compound & symmetry & method & remark & ΔH_mix relative to YZrPb (P4/nmm) and YZrSb (P4/nmm) [meV atom⁻¹] \\
\hline
Pb3 Sb1 Y4 Zr4 & I4mm & DFT-r2SCAN & doubtful & -1.575 \\